Calculations on monoclinic Ga₃AsP₂ (Cc) with HSE06@PBE yield a computed band gap of 1.89 eV.
Calculations on the (001) surface plane of orthorhombic Hf₂TiN₃ (Immm) (4.7-Å-thick slab) with PBEsol yield an electronic density of states near the Fermi level (within about 0.2 eV) of 0.721 states/eV per atom.
With r2SCAN, we obtain for the (001) surface plane of C54 titanium disilicide (10.6-Å-thick slab) (remark: doubtful: it includes the strain energy of another functional's geometry) a surface energy γ of 1.98 J/m^2.
With r2SCAN, we obtain for the (112̄0) surface plane of rhombohedral GaAl₃As₃Bi (R3m) (10.3-Å-thick slab) an EA of 4.23 eV.